Calculated properties

Q: What does PBEsol give for the (0001) surface of strontium arsenide (Sr3As2) in P-3m1 (6.7 Å film)?
A: The mean distance to the closest neighbouring atom is 3.120 Å, the distance between the top and bottom atomic planes of the slab is 4.038 Å and the shortest interatomic distance is 3.067 Å.

Task: estimate the HSE06 result for the (110) surface of Al3 Fe1 Mn2 in P4/mmm (8.0 Å film).
Answer: calculated energy band gap 0.0 eV

Q: What does AM05 give for the Lu_{Y} defect in Co1 In8 Y2 in Cmmm (1 in 6) (remark: doubtful: it includes the strain energy of another functional's geometry)?
A: The ΔE_sub is 0.5 eV.

Q: What does PBEsol give for the (010) surface of Br4 Hg1 Ti2 in C2/m (3.4 Å film)?
A: The valence band maximum below the vacuum level is 3.8 eV.

Task: estimate the r2SCAN result for a neutral N interstitial in FePd7 in Fm-3m (32-atom cell).
Answer: average DOS within approximately ±0.4 eV of the Fermi level 0.995 states/eV per atom, DOS spin polarization near E_F -38.64 %, total spin moment m_s of the cell 21.6 μ_B and largest local magnetic moment (spin contribution) 3.637 μ_B

Q: What does LDA give for Be1 Cr2 Ru4 Sn1 in P4/mmm (remark: doubtful)?
A: The magnetic moment per atom is 0.1 μ_B/atom.

Task: estimate the HSE06 result for the (110) surface of barium zinc oxysulfide (BaZnOS) in Pca2_1 (10.2 Å film).
Answer: valence band maximum below the vacuum level 4.8 eV

Task: estimate the PBEsol result for Ba1 Cr1 S2 in P4/nmm.
Answer: average volume per atom 23 Å3/atom